Simulation summary

HSE06+D3 gives BSe (Fmm2) a unit cell dimension a of 3.219 Å, a b of 14.79 Å, a unit-cell edge length c of 5.571 Å, a ρ of 4.498 g/cm³ and an average nearest-neighbour interatomic distance of 1.893 Å.
GLLB-SC gives ordered Zn₀.₅Hg₀.₅S (I4̄2d, #122) an electron effective mass of 0.12 m_0.
PBEsol predicts that ordered Sc₀.₅Al₀.₅N (P4̄m2, #115) has a lowest Γ-point phonon frequency excluding acoustic modes (imaginary reported as negative) of 268.6 cm-1, an average lattice thermal conductivity at 300 K of 83.45 W/(m·K), an in-plane (⊥ c) lattice thermal conductivity at 300 K of 96.89 W/(m·K), a lattice thermal conductivity parallel to c (300 K) of 56.59 W/(m·K) and a mean phonon thermal conductivity κph at 300 K, excluding phonon-isotope scattering of 83.52 W/(m·K).
vdW-DF-C09 predicts that Cu₅InTe (P4/mmm, #123) has a formation energy of 0.17 eV/atom.